DFT results

formula & symmetry & case & theory & remark & result \\
\hline
tetragonal VCr$_2$Mn & I4/mmm & cobalt dopant on a manganese site, 1 out of 8 & r2SCAN+rVV10 & doubtful: the cells may be in different spin or electronic states, so their differences needn't come from the stated change & density of states within about 0.4 eV of the Fermi level 0.345 states/eV per atom; spin polarisation near the Fermi level 18.46 %; net spin moment of the cell 1.212 μB; largest spin moment on one atom 2.945 μB \\
tetragonal MgAu$_{14}$Al & P4/mmm & - & DFT-r2SCAN & - & density of states within about 0.4 eV of the Fermi level 0.304 states/eV per atom \\
hexagonal MgCo$_6$P$_4$ & P$\bar{6}$m2 & arsenic dopant on a phosphorus site (9-fold site), 1 out of 12 & DFT-HSE06 & doubtful: the cell isn't fully relaxed & density of states within about 0.4 eV of the Fermi level 0.366 states/eV per atom \\
Zn3CuO4 & Pm-3m & - & vdW-DF-C09 & - & density of states within about 0.4 eV of the Fermi level 0.181 states/eV per atom; shear modulus (Hill average) 76.70 GPa; Young's modulus (Hill average) 204.2 GPa; highest zone-centre vibration of the computed cell 496.4 cm⁻¹; Poisson's ratio (Hill average) 0.331; longitudinal speed of sound in a polycrystal 6.553 km/s \\
trigonal Hf$_6$PtSe$_2$ & P31m & iodine dopant on a selenium site, 1 out of 12 & DFT-HSE06 & - & density of states within about 0.4 eV of the Fermi level 0.452 states/eV per atom \\
orthorhombic HfNb$_2$Zr$_3$GeSi$_2$ & Amm2 & - & AM05 & - & density of states within about 0.4 eV of the Fermi level 0.536 states/eV per atom \\
monoclinic V$_2$Al$_3$ & C2/m & neutral vacant vanadium site, supercell size: 30 atoms & DFT-HSE06 & - & density of states within about 0.4 eV of the Fermi level 0.333 states/eV per atom \\
Fe4Co3Ni9 & R-3m & - & DFT-HSE06 & - & density of states within about 0.4 eV of the Fermi level 0.262 states/eV per atom; spin polarisation near the Fermi level -9.50 %; largest spin moment on one atom 3.426 μB \\